Computed values

| compound | system | functional | remark | initial-state O 1s core-level binding energy shift relative to the O average in the defect-free film [eV] | O 1s binding energy shift without final-state effects, relative to the same atom in the absence of the defect [eV] |
|---|---|---|---|---|---|
| InGaZnO4 in the amorphous state | O atom (bonded to 1 In and 2 Zn; 2.53 Å from the defect) at interstitial H (charge -1; as a hydroxyl; nearest metals Zn at 2.4 Å, Ga at 2.6 Å, In at 2.6 Å, In at 2.9 Å and Zn at 3.2 Å) | DFT-r2SCAN | not checked against measurements; a learned potential made the glass; it may ionize in a larger cell; metals trap two of the electrons, and in HSE06 such forms are almost never as stable as charge +1; includes a lasting rearrangement of the glass; without the cell's charged background, about 0.2 eV higher per unit of positive charge; with the core hole its sign may differ | -0.70 | 0.06 |